Computed values

Within PBEsol on HSE06 geometries, the (Feᵢ + In(Si)) complex in Si-I (charge 0, spin 3/2, about C2v symmetry, nucleus: Si with 4 Si at 2.35 to 2.36 Å, 4.57 Å from the atom with the most spin, mean of 2 alike) (remark: the isotropic part lacks core polarization) is found to have a Fermi-contact hyperfine coupling a for silicon-29 of -4.01 MHz and a b(²⁹Si) (A∥ = a + 2b) of -0.38 MHz. The (Oᵢ + Hᵢ) complex in 4H-SiC (4H polytype, charge 0, spin 1/2, about C1 symmetry, nucleus: Si with 3 C at 1.83 to 1.89 Å and 1 O at 1.87 Å, with the most spin) was studied in DD-PBE0 on HSE06 geometries (remark: this charge is never the stable one; the isotropic part lacks core polarization), where its Fermi-contact hyperfine coupling a for silicon-29 equals -35.6 MHz and its b(²⁹Si) (A∥ = a + 2b) equals -24.2 MHz. Nᵢ in alpha-quartz SiO₂ [P3₂21] (charge 0, spin 1/2, about C1 symmetry, nucleus: Si with 4 O at 1.61 Å, 3.73 Å from the atom with the most spin) was studied in r²SCAN on HSE06 geometries (remark: the isotropic part lacks core polarization), where its Fermi-contact hyperfine coupling a for silicon-29 equals -1.12 MHz and its b(²⁹Si) (A∥ = a + 2b) equals -0.27 MHz. Within PBEsol on HSE06 geometries, Ti(Si) in beta-Si₃N₄ [P6₃/m] (charge -2, spin 1, about Cs symmetry, nucleus: Si with 4 N at 1.63 to 1.76 Å, 3.0 Å from the atom with the most spin, mean of 2 alike) (remark: the isotropic part lacks core polarization) is found to have a Fermi-contact hyperfine coupling a for silicon-29 of -24.1 MHz and a b(²⁹Si) (A∥ = a + 2b) of -0.77 MHz.